Simulation summary

Task: estimate the MACE-MPA-0 (machine-learned potential) result for LaZnSbN in R3m.
Answer: ΔHf -0.78 eV atom⁻¹

Task: estimate the HSE06 result for Cd4STe3 in No. 156.
Answer: ΔHf -0.59 eV atom⁻¹

Q: What does rSCAN give for AlAuZr in No. 216?
A: The ΔHf is -0.65 eV atom⁻¹.

Task: estimate the r²SCAN+D3(BJ) result for Ga5P4Sb in No. 44 (remark: doubtful: it includes the strain energy of another functional's geometry).
Answer: ΔHf -0.41 eV atom⁻¹